Compound & Symmetry & Theory & Cell volume per atom [Å³ per atom] \\
\hline
rhombohedral H1 I2 La1 & R3m & HSE06+D3 & 30.5 \\